DFT results

At the r2SCAN level, monoclinic Sn2AsTeSe3 (C2, monoclinic) shows an average As-site bond length (6 nearest neighbors) of 2.862 Å.
At the PBEsol+D3 level, Al7N3Sb2As2 (P1) (remark: doubtful) shows a me* of 0.36 m₀.
According to mTASK, tetragonal Sc2MoO6 (I-42m, tetragonal) (on the lattice of Lu2MoO6) has a computed electronic band gap of 4.32 eV.
At the PET-OMat-S+D3(BJ) (machine-learned potential) level, rhombohedral K2PdBr6 (R-3, rhombohedral) shows an average volume per atom of 29.5 Å³/atom.